Compound  Symmetry  Theory  Result
Cr2P2O7  C2/m  HSE06  theoretical least direct gap 4.24 eV
monoclinic Ba<sub>2</sub>SrMoO<sub>6</sub>  P2<sub>1</sub>/c  HSE06  theoretical least direct gap 3.69 eV; theoretical band gap with spin-orbit coupling 3.61 eV
monoclinic FrWF<sub>6</sub>  C2/c  HSE06  theoretical least direct gap 2.16 eV
KBiMgS3  P21/m  r2SCAN+rVV10  theoretical least direct gap 2.56 eV; theoretical band gap with spin-orbit coupling 1.75 eV
triclinic KGaGe<sub>2</sub>F<sub>8</sub>  P-1  HSE06  theoretical least direct gap 5.29 eV; theoretical band gap with spin-orbit coupling 5.29 eV
Tl2Ti2O7  C2/m  HSE06  theoretical least direct gap 3.24 eV; theoretical band gap with spin-orbit coupling 3.15 eV; theoretical least direct gap with spin-orbit coupling 3.25 eV
monoclinic LiYSiO<sub>4</sub>  P2<sub>1</sub>/c  HSE06  theoretical least direct gap 6.98 eV; theoretical band gap with spin-orbit coupling 6.98 eV
monoclinic LiCrO<sub>3</sub>F  C2/m  HSE06  theoretical least direct gap 4.28 eV; theoretical band gap with spin-orbit coupling 4.25 eV
monoclinic NaBaTaS<sub>4</sub>  P2<sub>1</sub>/c  r2SCAN+rVV10  theoretical least direct gap 2.96 eV; theoretical band gap with spin-orbit coupling 2.93 eV
Cl5CuNp  C2/c, No. 15  HSE06  theoretical least direct gap 1.83 eV
monoclinic RbNaZnBr<sub>4</sub>  P2<sub>1</sub>/m  HSE06  theoretical least direct gap 4.89 eV; theoretical band gap with spin-orbit coupling 4.81 eV
CsCd2MnI8  P-1  r2SCAN+U+rVV10  theoretical least direct gap 0.32 eV; theoretical band gap with spin-orbit coupling 0.00 eV